When Cd replacing Al (Cd_Al) (3-fold site) in PdAl3 (P21/m, No. 11) (5.56% Cd) is calculated with r²SCAN, the DOS within ~0.4 eV of EF is 0.255 states/eV per atom.
When Ag replacing Cd (Ag_Cd) in UCdO4 (R-3m, No. 166) (1 in 4) is calculated with PBEsol+U+D4, the total magnetization of the cell is 1 μB and the highest spin magnetic moment among all atomic sites is 0.382 μB.
When Zn substituting for Au in NbAu2 (P6/mmm) (1 in 18) is calculated with r²SCAN+SOC (remark: doubtful: it includes the strain energy of another functional's geometry), the substitutional energy is 0.0 eV.
We ran DFT-LDA on O replacing N (O_N) (1-fold site) in LiN3 (R-3m, No. 166) (1 in 24) and found that its total magnetization of the cell is 1 μB.
We ran r²SCAN+SOC on Se replacing S (Se_S) (site 2 of 2) in Sc4CS3 (I4/mmm, No. 139) (1 in 12) (remark: doubtful: it includes the strain energy of another functional's geometry) and found that its substitutional energy is 0.9 eV.
We ran SOGGA on Pd2Ag5 (C2/m, No. 12) and found that its volume per atom is 16 A^3/atom.
When As replacing P (As_P) (site 3 of 3) in InAl2P3 (Cc, No. 9) (1 in 24) is calculated with GGA-PBEsol, the theoretical max. energy gap near EF is 1.513 eV and the theoretical energy gap between occupied and unoccupied states is 1.513 eV.
When a neutral vacancy on the Nb sublattice (V_Nb) (site 1 of 5) in Nb12Pd3In (Pmmm, No. 47) (32-atom cell, from the pure elements) is calculated with GGA-PBEsol, the E_form is 2.7 eV.